Simulation summary

We ran HSEsol on Cr substituting for Ge in stannite Cu2ZnGeSe4 in I-42m (1 in 4) and found that its calculated largest energy gap near the Fermi level is 0.525 eV, its calculated electronic gap between occupied and empty levels is 0.525 eV, its total spin moment per cell is 2 μB and its largest on-site spin moment is 2.756 μB. When undoped Cu2ZnGeSe4 (phase not stated) is measured, the band gap is 1.63 eV (direct).
When Sn3Ge3Se4Te2 in Cm is calculated with r2SCAN, the calculated largest energy gap near the Fermi level is 0.367 eV and the calculated electronic gap between occupied and empty levels is 0.367 eV.